Simulation summary

Crystal; Space group; System; Theory; Remark; Result
W diffusion along the Σ5 (210)[001] symmetric tilt grain boundary in fcc Ir; -; -; DFT-r2SCAN; this method missed its lab check; "relative energy of substitutional W, referenced to the most stable W state there 0.00 eV; relative stability of the W_Ir–V_Ir pair (energy above the most stable W state there) 1.30 eV; energy of the W interstitial/interstitialcy relative to the lowest-energy W configuration there 1.90 eV"
m-hafnium oxide; -; Nb_Hf–Si_Hf center, N↑ − N↓ equivalent to 1 μB at q = +2 and 0 μB at q = +1; r²SCAN + one-dimensional multiphonon theory with HSE06 coupling; "the same atoms are lower as another defect; one charge would lose its carrier to a band; the host also self-traps holes; from an extrapolated curve; such values missed their lab check badly, and real capture can be far faster"; direct non-radiative multiphonon capture cross-section for holes at room temperature, defect initially in charge state +1 7.9e-23 cm²
neutral complex [Cu(C2H3O3)(H2O)] in water; -; "T-shaped, singlet, ligand bound by 1 alcohol OH and 1 carboxyl O, protonated at coordinated alcohol O; ligand, in any protonation state: glycolate"; ωB97M-V/SMD//B3LYP-D4 with 12 explicit outer waters; -; intrinsic atomic orbital charge summed over the explicit outer waters 0.04 e
Ti2AlC; P6_3/mmc; In_Ti center; DFT-r2SCAN; -; "net Bader charge of indium 0.21 e; In magnetic moment 0 μB; relaxation volume 5.3 Å^3; d_min(In-C) 2.42 angstrom; d_min(In-Al) 2.85 angstrom; d_min(In-Ti) 3.08 angstrom"
hydroxylated α-cristobalite SiO2(101) with 4.9 single silanols per nm²; -; "reaction O-Ni(C5H5)* + NH3 → O-Ni(NH2)* + CpH (co-reactant's ligand exchange; following O-H* + NiCp2 → O-Ni(C5H5)* + CpH; the grafted Ni is bonded to one O of the surface), 1.63 nm² supercell"; ωB97M-V//r²SCAN+rVV10; r2SCAN+rVV10 missed its lab check on barriers; "E_a from the adsorbed state 2.27 eV; relative energy of the transition state (zero = separated reactants) 1.22 eV; activation energy of the reverse reaction starting from the adsorbed products 0.58 eV; overall reaction barrier, maximum energy rise from any state to a subsequent state, including product desorption 2.37 eV"
near-interface H interstitial in HfSiO4/Si(001); -; 0.2 Å into the amorphous HfSiO4 from interface 1, the upper (001) face of Si against HfSiO4, bonded to 1 Hf + 1 Si at charge +1, bonded to 1 Si at charge -1; DFT-r2SCAN; "one site in one model; a metastable level in HSE06; its rebonding leaves an atom further out short of a bond; the same calculation in HSE06 missed its lab check"; (0/-1) charge transition level above the Si VBM 0.21 eV
Cl_O defect in melt-quenched amorphous InGaZnO4 (quench rate: 270 K/ps); -; fourfold-coordinated O site, originally 1.87 Å from Ga, 2.03 and 2.05 Å from two Zn, 2.26 Å from In; DD-PBE0; "a learned potential made the glass; not checked against measurements; one site in one model; includes a lasting rearrangement of the glass"; Fermi level, counted upwards from the conduction band minimum, at which the ion takes two electrons and parts into a neutral O vacancy and a distant ion (charge +1) 0.37 eV
wurtzite GaN; P63mc; Cd on Ga's site next to Cd on Ga's site, charge +1, spin 3/2, about C1 symmetry, nucleus: Ga with 4 N at 1.94 to 1.95 Å, 3.85 Å from the atom with the most spin, mean of 2 alike; DD-PBE0 on HSE06 geometries; the isotropic part lacks core polarization; "isotropic hyperfine parameter a(⁶⁹Ga) -27.8 MHz; ⁶⁹Ga anisotropic hyperfine parameter b (A∥ = a + 2b) 0.95 MHz"
amorphous In-Ga-Zn-O (In:Ga:Zn = 3:2:1); -; "Ga atom (bonded to 4 O; to 5 O without the defect; 2.39 Å from the defect) at an O vacancy (charge 0; the missing O was bonded to 3 In and 1 Ga; nearest metals In at 1.9 Å, In at 2.1 Å, In at 2.4 Å, Ga at 2.4 Å and Ga at 3.7 Å)"; DFT-r2SCAN; "such values missed their lab check; a learned potential made the glass; it may ionize in a larger cell"; "nuclear quadrupole coupling constant C_Q of ⁷¹Ga 20.7 MHz; EFG asymmetry parameter η 0.47"
Ia-3 In2O3 containing 1.9×10²¹ B atoms/cm³ in place of 6.25% of the In atoms; -; periodic supercell, dopant charge state q = 0, site next to 6 O, undoped r2SCAN cell parameters, site point group 1, SOC not included; LAK on r²SCAN geometries; "not checked against measurements; another form is close in energy, and other methods may prefer it"; "change in energy with doping of the lowest level arising from valence band edge splitting -0.006 eV; spectral weight of the lowest VBM-derived level 17 %; energy shift upon doping of the second-lowest component of the split valence band maximum 0.076 eV; spectral weight of the second-lowest VBM-derived level 37 %; doping shift of the third-lowest level of the split valence-band edge 0.337 eV; spectral weight of the third-lowest split valence-band-edge level 8 %"
4H-SiC; P63mc; P on Si's site next to a vacancy of Si, on the hexagonal site of Si and the quasi-cubic site of Si, net spin 2 μB at charge +1 and 3 μB at charge 0, in a metastable form at charge +1; DFT-HSE06; "the same atoms are lower as another defect; may be a broken-symmetry spin state; the spin is unsure"; "ε(+1/0) − E_v 0.77 eV; donor ionization energy (+1/0) 2.37 eV"
gaseous SiH(CH2CH3)(N(CH3)2)2; -; -; ωB97X-D3(BJ); -; molecular dipole moment 0.65 D